Crystal	Symmetry	System	Theory	Remark	Maximum spin magnetic moment on a single atom [μB]
RhLa₃O₇	No. 63	-	r2SCAN meta-GGA	-	0.973
VHf₂Te₆	No. 2	-	HISS	-	2.115
AlNiLa₃S₇	No. 173	-	r2SCAN meta-GGA	not the ground state	1.420
CdI2-type vanadium(II) bromide	No. 164	ultrathin sheet, 1-layer-thick film	MS0	not the ground state	2.682
Ni₂CoRb₂S₄	No. 69	-	r2SCAN+rVV10	-	1.063
strontium zinc oxide	No. 166	N incorporated on the O sublattice, sublattice concentration 1/14	r2SCAN meta-GGA	doubtful: two programs disagree under PBEsol	0.602
MoHfO₄ (100)	No. 65	10.0 Å slab	HSE12	-	1.566
ZnBi2F12	-	O substituting for F (site 2 of 6) in a sheet, 8.33% O	DFT (PBEsol)	doubtful: two programs disagree under PBEsol	0.779